{"compound": "tetragonal AlLaCaO4", "space_group": "No. 107", "system": "element: Al", "method": "GIPAW in r2SCAN-L, on the structure from r2SCAN", "site-averaged δ_iso(²⁷Al) [ppm]": 9, "maximum ²⁷Al CSA span Ω [ppm]": 4}